According to RPBE, the Σ3 (112)[11̄0] symmetric tilt CSL boundary in CsCl-type NiAl with Ni substituted by Ru (one solute atom per 0.80 nm²) (remark: not checked against measurements) has a Rice-Wang change in the work of separation per solute atom (negative if embrittling) (solute left where the cleavage finds it) of 0.58 eV.
At the RPBE level, Co segregant at the Ta-terminated Mo(110)/WC-type TaN(0001) coincidence interface (one solute atom per 1.05 nm², matched at 15:14 surface cells, rotated by 0.4°, TaN strained by 1.4% and -0.7%) (remark: the same calculation in r2SCAN missed its lab check; an idealized interface, with no sites tried inside the TaN) shows a Rice-Wang change in the work of separation per solute atom (negative if embrittling) (solute on the Mo fracture surface) of -0.22 eV.
At the RPBE level, S at the Rh/α-Al₂O₃ coincidence phase boundary, (111) plane of Rh against the Al-terminated (0001) plane of α-Al₂O₃ (one solute atom per 0.75 nm², matched at 3:1 surface cells, rotated by 30°, Al2O3 strained by -2.2% and -2.2%) (remark: the same calculation in r2SCAN missed its lab check; an idealized interface, with no sites tried inside the Al2O3; the cell's two interfaces act on each other across the thin layer) shows a Rice-Wang change in the work of separation per solute atom (negative if embrittling) (solute on the Rh fracture surface) of -2.18 eV.
At the r²SCAN level, C at the coincidence interface of Ru(0001) with β-Si3N4(0001) (one solute atom per 1.58 nm², matched at 25:3 surface cells, rotated by 30°, Si3N4 strained by 2.6% and 2.6%) (remark: this method missed its lab check; an idealized interface, with no sites tried inside the Si3N4; includes a transfer of charge that parted faces wouldn't have) shows a Rice-Wang change in the work of separation per solute atom (negative if embrittling) (solute on the Si3N4 fracture surface) of 0.96 eV and a change in the work of separation per area (solute on the Si3N4 fracture surface) of 0.10 J/m².
At the r2SCAN+rVV10 level, carbon at the coherent interface between copper (111) and bilayer hexagonal BN (one solute atom per 0.66 nm², matched at 1:1 surface cells, rotated by 0°, BN strained by 0.7% and 0.7%) (remark: the same calculation in r2SCAN missed its lab check; an idealized interface, with no sites tried inside the BN; may not be fully relaxed) shows a Rice-Wang change in the work of separation per solute atom (negative if embrittling) (solute on the Cu fracture surface) of -0.02 eV and a change in the work of separation per area (solute on the Cu fracture surface) of 0.00 J/m².
According to RPBE, Mn solute at the Σ9 (111)/(1̄1̄5)[11̄0] asymmetric tilt GB in fcc Cu (one solute atom per 1.00 nm²) (remark: only its sign in r2SCAN was checked against measurements) has a Rice-Wang change in the work of separation per solute atom (negative if embrittling) (solute at its most stable site on either fracture surface) of 0.18 eV.
According to PBEsol, Cl substituting for Si at the Σ5 (310)[001] symmetric tilt grain boundary in fluorite CoSi₂ (one solute atom per 0.89 nm²) (remark: not checked against measurements; a lower, rearranged form isn't counted; the fracture surfaces are metastable) has a Rice-Wang change in the work of separation per solute atom (negative if embrittling) (solute left where the cleavage finds it) of -2.18 eV.
According to r²SCAN, hcp-Ru STGB (112̄1)[11̄00] with O solute (one solute atom per 0.84 nm²) (remark: only its sign was checked against measurements; the host has moments that may be an artifact) has a Rice-Wang change in the work of separation per solute atom (negative if embrittling) (solute at its most stable site on either fracture surface) of -3.68 eV and a change in the work of separation per area (solute at its most stable site on either fracture surface) of -0.70 J/m².
At the r²SCAN level, Cu at the Σ9 (114)[1-10] symmetric tilt grain boundary in bcc Mo (one solute atom per 0.84 nm²) (remark: only its sign was checked against measurements) shows a Rice-Wang change in the work of separation per solute atom (negative if embrittling) (solute left where the cleavage finds it) of -0.47 eV and a change in the work of separation per area (solute left where the cleavage finds it) of -0.09 J/m².
At the RPBE level, W at the Rh(111)/3C-SiC(111) coincidence interface with Si-terminated SiC (one solute atom per 0.75 nm², matched at 4:3 surface cells, rotated by 30°, SiC strained by 0.7% and 0.7%) (remark: the same calculation in r2SCAN missed its lab check; an idealized interface, with no sites tried inside the SiC; the conductor would break within itself first; includes a transfer of charge that parted faces wouldn't have) shows a Rice-Wang change in the work of separation per solute atom (negative if embrittling) (solute on the SiC fracture surface) of 3.29 eV.
At the r²SCAN level, Th at the coherent Ir(111)/Ru(0001) interface (one solute atom per 0.77 nm², matched at 1:1 surface cells, rotated by 0°, Ru strained by 0.5% and 0.5%) (remark: this method missed its lab check; an idealized interface, with no sites tried inside the Ru; the conductor would break within itself first) shows a Rice-Wang change in the work of separation per solute atom (negative if embrittling) (solute on the Ir fracture surface) of -4.39 eV and a change in the work of separation per area (solute on the Ir fracture surface) of -0.92 J/m².
At the RPBE level, substitutional Cl on Rh sites at the RhAl(110)/O-terminated α-quartz SiO₂(0001) coincidence interface (one solute atom per 1.25 nm², matched at 10:6 surface cells, rotated by 0°, SiO2 strained by 0.9% and -1.1%) (remark: the same calculation in r2SCAN missed its lab check; an idealized interface, with no sites tried inside the SiO2; the partner has distorted; a lower, rearranged form isn't counted; the conductor would break within itself first; the fracture surfaces are metastable; the bare oxygen-rich face may have a lower form) shows a Rice-Wang change in the work of separation per solute atom (negative if embrittling) (solute on the RhAl fracture surface) of 0.29 eV.